DFT results

At the r²SCAN level, the (11-20) PdPbF$_6$ surface (R-3m, No. 166) (11.0 Å thick layer) shows a surface energy per unit area of 0.22 J/m^2.
According to PBEsol, the (100) surface of MnAlGe (Pnma) (9.3 Å film) (remark: doubtful) has a surface energy per unit area of 2.17 J/m^2.
According to HSE06, the (101) CaTaGe surface (P4/nmm, No. 129) (3.6 Å thick layer) (remark: doubtful: it includes the strain energy of another functional's geometry) has a surface energy per unit area of 1.64 J/m^2.
According to r²SCAN, the (100) YNiSiN surface (P4/nmm, No. 129) (3.6 Å thick layer) has a surface energy per unit area of 1.65 J/m^2.
According to PBEsol, the (110) BeCN$_2$ surface (I-42d, No. 122) (13.6 Å thick layer) has a surface energy per unit area of 0.31 J/m^2.
According to PBEsol, the (100) surface plane of CsAlCl$_4$ (cesium tetrachloroaluminate) (Pnma, No. 62) (17.5 Å thick layer) has a surface energy per unit area of 0.09 J/m^2.
According to PET-OMat-S (machine-learned potential), the (010) NiCo$_2$Se$_4$ surface (C2/m, No. 12) (8.9 Å thick layer) has a surface energy per unit area of 0.53 J/m^2.
At the HSE06 level, the (001) UCrO$_4$ surface (P2$_1$/c, No. 14) (10.7 Å thick layer) (remark: doubtful: it includes the strain energy of another functional's geometry) shows a surface energy per unit area of 1.01 J/m^2.
At the MACE-MPA-0 (machine-learned potential) level, the (110) V$_8$AlGe$_2$ surface (C2/m, No. 12) (7.9 Å thick layer) shows a surface energy per unit area of 2.36 J/m^2.
At the r²SCAN level, the (110) surface of Ti2Nb2CN3 (P4/mmm) (6.5 Å film) shows a surface energy per unit area of 1.49 J/m^2.
According to PBEsol, the (010) InGa$_3$AsSb$_3$ surface (Cm, No. 8) (8.3 Å thick layer) has a surface energy per unit area of 0.43 J/m^2.
At the r²SCAN+SOC level, the (001) Sr$_2$Pb surface (Pnma, No. 62) (10.1 Å thick layer) (remark: doubtful: it includes the strain energy of another functional's geometry) shows a surface energy per unit area of 0.52 J/m^2.
According to r²SCAN, the (100) beta-molybdenum monoboride surface (Cmcm, No. 63) (6.3 Å thick layer) has a surface energy per unit area of 3.89 J/m^2.
According to r²SCAN, the (100) BaAg$_4$Sb$_2$ surface (P4$_2$/mnm, No. 136) (12.7 Å thick layer) has a surface energy per unit area of 0.54 J/m^2.
At the r²SCAN level, the (010) surface of TiRu6Al5 (Cmmm) (6.3 Å film) shows a surface energy per unit area of 2.41 J/m^2.
At the HSE06 level, the (110) LaScAl$_2$ surface (P4/mmm, No. 123) (5.0 Å thick layer) (remark: doubtful: it includes the strain energy of another functional's geometry) shows a surface energy per unit area of 1.05 J/m^2.
According to rVV10, the (100) Ag$_2$Al$_2$SSe$_3$ surface (C2, No. 5) (5.4 Å thick layer) (remark: doubtful: it includes the strain energy of another functional's geometry) has a surface energy per unit area of 0.90 J/m^2.
At the LDA level, the (100) surface plane of TlSbF$_6$ (thallium hexafluoroantimonate) (C2/m, No. 12) (15.3 Å thick layer) (remark: doubtful: it includes the strain energy of another functional's geometry) shows a surface energy per unit area of 0.10 J/m^2.
At the PBEsol level, the (001) Ta$_6$W$_5$Ru surface (Immm, No. 71) (20.3 Å thick layer) shows a surface energy per unit area of 3.30 J/m^2.
According to TM, the (100) Ta$_3$TiC$_4$ surface (I4/mmm, No. 139) (11.0 Å thick layer) (remark: doubtful: it includes the strain energy of another functional's geometry) has a surface energy per unit area of 2.05 J/m^2.
At the HSE06 level, the (001) Ni$_3$In$_4$ surface (C2/m, No. 12) (9.8 Å thick layer) (remark: doubtful: it includes the strain energy of another functional's geometry) shows a surface energy per unit area of 0.99 J/m^2.
According to PBEsol, the (110) surface of PtBi2 (Pnnm) (8.6 Å film) has a surface energy per unit area of 0.82 J/m^2.
According to r²SCAN, the (100) CaAg$_2$Ga$_2$ surface (P4/nmm, No. 129) (8.6 Å thick layer) (remark: doubtful: it includes the strain energy of another functional's geometry) has a surface energy per unit area of 0.92 J/m^2.
According to PBEsol, the (10-10) Mg$_7$In$_2$ surface (P-31m, No. 162) (9.5 Å thick layer) has a surface energy per unit area of 0.71 J/m^2.
At the MACE-MPA-0 (machine-learned potential) level, the (110) surface of VCo8 (I4/mmm) (15.7 Å film) shows a surface energy per unit area of 2.69 J/m^2.
According to PBEsol, the (110) Pb$_4$Se$_3$Te surface (P4/mmm, No. 123) (15.5 Å thick layer) has a surface energy per unit area of 0.24 J/m^2.
According to r²SCAN, the (100) surface plane of Gd$_2$Te$_3$ (gadolinium(III) telluride) (Pnma, No. 62) (11.9 Å thick layer) has a surface energy per unit area of 0.31 J/m^2.
At the BEEF-vdW level, the (11-20) HfTi$_3$Bi$_2$P$_2$ surface (P3m1, No. 156) (5.5 Å thick layer) (remark: doubtful: it includes the strain energy of another functional's geometry) shows a surface energy per unit area of 1.38 J/m^2.
At the PBEsol level, the (100) SrRuIrGa$_2$ surface (I-4m2, No. 119) (8.5 Å thick layer) shows a surface energy per unit area of 1.53 J/m^2.
At the r²SCAN level, the (001) Ti$_3$TaMo$_8$ surface (Immm, No. 71) (4.8 Å thick layer) shows a surface energy per unit area of 3.77 J/m^2.
At the r²SCAN level, the (110) HgGeSe surface (Pmn2$_1$, No. 31) (6.6 Å thick layer) (remark: doubtful: it includes the strain energy of another functional's geometry) shows a surface energy per unit area of 0.20 J/m^2.
At the r²SCAN level, the (10-10) surface of Zr3NiCu2Al3 (P-62m) (16.9 Å film) shows a surface energy per unit area of 2.14 J/m^2.